bare Ti(0001) surface, reaction Ti(NMe2)4 → Ti(NMe2)3* + NMe2* (dissociative adsorption), 1.19 nm² supercell | r2SCAN+rVV10 (remark: this method missed its lab check on barriers; a higher saddle may lie on the way; its electronic state is in doubt; r2SCAN+rVV10's magnetism here may be an artefact; the saddle covers only a later part of the step) | activation energy from the start of the reaction path: 0.05 eV | maximum uphill energy along the reaction pathway, from any state to any later one: 0.05 eV
amorphous InZnO_x (In/Zn = 2/1), O atom (bonded to 4 Zn; 2.91 Å from the defect) at interstitial H (charge -1; as H on metal; nearest metals In at 1.8 Å, Zn at 2.2 Å, Zn at 2.5 Å, In at 2.7 Å and In at 3.0 Å) | HSE06 on r2SCAN geometries (remark: such values missed their lab check; a learned potential made the glass; usually not the lowest form at this charge; includes a lasting rearrangement of the glass) | ¹⁷O quadrupolar coupling constant C_Q: -1.70 MHz
rutile SnO₂ (space group P4₂/mnm), Zn–Sb defect pair (Zn_Sn–Sb_Sn), charge +1, spin 1, about C1 symmetry, nucleus: Sn with 6 O at 2.02 to 2.17 Å, 4.92 Å from the atom with the most spin | r2SCAN on HSE06 geometries | net unpaired spin inside the atomic Voronoi polyhedron: -0.007 electrons
near-interface H interstitial in SiO₂/Si(110), 0.3 Å into Si, measured from interface 1, 1 Si bonds (q = +1), 1 Si bonds (q = -1) | TASK (remark: one site in one model; a metastable level in HSE06; its rebonding leaves an atom further out short of a bond; the same calculation in HSE06 missed its lab check) | Fermi energy relative to the Si VBM at which charge states 0 and -1 are equally stable: 0.26 eV